Computed values

| Crystal | Case | Functional | Remark | Result |
|---|---|---|---|---|
| Al$_{2}$O$_{3}$(0001) (α phase, clean surface) | Si atom (bonded to 4 F, and to O of the surface) of intact adsorbed SiF4, 0.73 nm⁻² coverage | HSE06 ΔSCF on r²SCAN+rVV10 geometries | its lab check passed, but had no case like this; partly dissociated, with a bond stretched by over 18%; a bond of the surface opens | E$_{B}$(Si 2p3/2) (adsorbate-free surface E$_{vac}$ = 0, calibrated to one experimental line) 110.02 eV |
| clean (100) surface of silicon with p(2×2) ordering of buckled dimers | Si atom (in ClH2Si; bonded to 2 H and Cl, and to Si of the surface) of reacted SiH2Cl2 (split into ClH2Si (on Si) and Cl (on Si)), 0.85 nm⁻² coverage | HSE06 ΔSCF on r²SCAN+rVV10 geometries | its lab check passed, but had no case like this; other products may be lower | E$_{B}$(Si 2p3/2) (adsorbate-free surface E$_{vac}$ = 0, calibrated to one experimental line) 106.06 eV; Si 2p3/2 chemical shift referenced to the substrate's own Si 2p3/2 line 1.76 eV |
| β-Si$_{3}$N$_{4}$(0001) (6.0 NH$_{2}$/nm², 6.0 NH/nm²) | Si atom (in H2ISi; bonded to 2 H and I, and to N of the surface) of the adsorbed product of the step N-H* + SiH2I2 → N-SiH2I* + HI, 0.67 nm⁻² coverage | r²SCAN ΔSCF on r²SCAN+rVV10 geometries | its lab check passed, but had no case like this; the product may have lower forms | E$_{B}$(Si 2p3/2) (adsorbate-free surface E$_{vac}$ = 0, calibrated to one experimental line) 105.66 eV; Si 2p3/2 chemical shift referenced to the substrate's own Si 2p3/2 line 0.99 eV; Si 2p3/2 initial-state shift vs. the substrate line 0.77 eV; Si 2p3/2 final-state shift vs. the substrate line 0.22 eV |
| dried amorphous SiO2, with strained, exposed Si and 1.4 free OH per nm² | surface Si atom (bonded to 3 O, and to Br of the adsorbate; 1.5 Å below the adsorbate-free surface's top heavy atom) beside reacted HfBr4 (split into Br3Hf (on O and Si) and Br (on Si)), coverage 0.69 per nm² | PBEsol ΔSCF on r²SCAN+rVV10 geometries | its lab check passed, but had no case like this; one small patch, and a learned potential made the glass; the surface is metastable, as it has a lower form; other products may be lower | E$_{B}$(Si 2p3/2) (adsorbate-free surface E$_{vac}$ = 0, calibrated to one experimental line) 109.19 eV; Si 2p3/2 chemical shift referenced to the substrate's own Si 2p3/2 line 0.61 eV |